Computed values

| Formula | Case | Method | Remark | Result |
|---|---|---|---|---|
| reaction chain-C6* → CCCCC* + C* on Si-terminated IrSi(011) (axes b < a < c) | chain-C6: a chain of bare carbon atoms | harmonic transition-state theory on r2SCAN+rVV10//rev-vdW-DF2 | the same calculation in rev-vdW-DF2 missed its lab check on barriers | log10 of the forward rate constant in s⁻¹ (200 °C) -7.8; log10 of the forward rate constant in s⁻¹ (300 °C) -4.2; log10 of the forward rate constant in s⁻¹ (400 °C) -1.7; log10 of the backward rate constant in s⁻¹ (300 °C, per site at unit coverages) 2.3 |
| amorphous SiO2 with 4.1 OH per nm² | band of the C-H stretch of CH3 bonded to N (one mode per cell) at the reacting site after the step O-H* + SiMe3(NMe2) → O-SiMe2(NMe2)* + CH4, 1.5 nm² cell | GGA-PBEsol | such values missed their lab check in r2SCAN+rVV10; one small patch, and a learned potential made the glass; the product may have lower forms | harmonic wavenumber 3004 cm-1 |
| clean (100) face of TiN versus amorphous Si3N4 carrying 4.3 NH2 and 4.3 NH groups per square nanometer | initial uptake of tricarbonyl(trimethylenemethane)ruthenium after the inhibitor butanal (100 Pa; a full layer wherever it stays), precursor partial pressure 10 Pa | transition-state theory on rev-vdW-DF2//r2SCAN+rVV10 (no better than guessing on published processes) | this method missed its lab check on sticking probabilities; first steps on ideal surfaces, not a film's selectivity; one patch of a glass that a learned potential made; the limits are for a further step that takes 1 s or no time; the slab has a lower form; this approach missed its lab check on selectivity; uptake on TiN(100) is rough | lower limit of log10 of the uptake rate on TiN(100) over that on Si3N4 (150 °C) -23.7; lower limit of log10 of the uptake rate on TiN(100) over that on Si3N4 (250 °C) -19.7; lower limit of log10 of the uptake rate on TiN(100) over that on Si3N4 (350 °C) -18.2; upper limit of log10 of the uptake rate on TiN(100) over that on Si3N4 (150 °C) -18.5; upper limit of log10 of the uptake rate on TiN(100) over that on Si3N4 (250 °C) -14.2; upper limit of log10 of the uptake rate on TiN(100) over that on Si3N4 (350 °C) -12.1 |
| SiHMe3 adsorbed on bare anatase TiO2(101) | undissociated, 0.86 molecules/nm² | HSE06-D3//r2SCAN+rVV10 | not checked against measurements | adsorption energy (negative if bound) -0.87 eV |
| low-density a-InGaZnO4 model with ρ = 4.75 g·cm⁻³ | Ga atom (bonded to 4 O; 2.78 Å from the defect) at interstitial H (charge -1; as H on metal; nearest metals In at 1.8 Å, Ga at 2.8 Å, In at 3.1 Å, In at 3.1 Å and Zn at 3.2 Å) | LAK on r2SCAN geometries | such values missed their lab check; a learned potential made the glass; usually not the lowest form at this charge | quadrupole coupling C_Q of ⁷¹Ga 6.0 MHz |
| w-AlN(0001) capacitor with IrO2-terminated SrIrO3(001) electrodes under short-circuit boundary conditions | 8 cation planes thick, cubic perovskite SrIrO3 strained to fit the film, single domain | r2SCAN+rVV10 | not checked against measurements; an electrode reconstructed; an interface reacted | out-of-plane zero-field polarization of the structure in the film's middle (counted from the layered hexagonal structure) 133.7 μC/cm²; electric displacement field in the film's middle 132.6 μC/cm²; out-of-plane strain in the film's middle (relative to the bulk at the same in-plane lattice) -0.1 % |
| fluorinated α-Al2O3(0001) with 15.3×10¹⁴ F/cm² | ligand transfer F* + TiCl4 → Cl* + TiFCl3, which hands Cl to a top Al atom (originally bonded to 3 O and 3 F), lateral cell area of 1.37 nm² | HSE06-D3(BJ)//r2SCAN+rVV10 | not checked against measurements | adsorption energy before reaction (negative if bound) -0.50 eV; reaction energy (from the separated reactants to the separated products, in the surface's lowest form found) 0.81 eV |
| a-InZnO (In:Zn = 1:3) | O atom (bonded to 1 In and 3 Zn; 3.99 Å from the defect) at interstitial H (charge -1; as H on metal; nearest metals Zn at 1.7 Å, Zn at 1.7 Å, In at 2.6 Å, Zn at 2.8 Å and Zn at 3.0 Å) | r2SCAN meta-GGA | such values missed their lab check; a learned potential made the glass; usually not the lowest form at this charge; includes a lasting rearrangement of the glass | quadrupole coupling C_Q of ¹⁷O -1.27 MHz; field-gradient asymmetry η 0.83 |